Calculated properties

Crystal & Case & Theory & Remark & ¹⁷O quadrupolar coupling constant C_Q [MHz] \\
\hline
amorphous InGaZnO4 & O atom (bonded to 2 In and 1 Ga; 3.98 Å from the defect) at interstitial H (charge +1; as a hydroxyl; nearest metals Ga at 2.3 Å, In at 2.7 Å, In at 2.8 Å, Ga at 2.8 Å and In at 3.0 Å) & LAK on r2SCAN geometries & such values missed their lab check; a learned potential made the glass; the sign means little, as η is near 1 & 3.51 \\